Calculated properties

When the C(Si)-C(Si) associate in 4H-silicon carbide (4H polytype, charge +1, spin 1/2, on the quasi-cubic site of Si and the quasi-cubic site of Si, about C1 symmetry, nucleus: C with 3 C at 1.52 to 1.53 Å, part of the defect, 2.73 Å from the atom with the most spin) is calculated with r2SCAN on HSE06 geometries (remark: in a test radical the isotropic part was over 25% off the all-electron value), the isotropic ¹³C hyperfine coupling constant is 4.00 MHz and the dipolar ¹³C hyperfine coupling constant T (A∥ = a_iso + 2T) is -3.07 MHz. When a Hg(C) center in diamond (carbon) (charge -1, spin 1/2, about C3v symmetry, nucleus: C with 4 C at 1.52 to 1.54 Å, 3.67 Å from the atom with the most spin, mean of 3 alike) is calculated with DD-PBE0 on HSE06 geometries, the isotropic ¹³C hyperfine coupling constant is 6.38 MHz, the dipolar ¹³C hyperfine coupling constant T (A∥ = a_iso + 2T) is 1.18 MHz and the spin-up minus spin-down electron count in the atom's Voronoi cell is 0.007 electrons.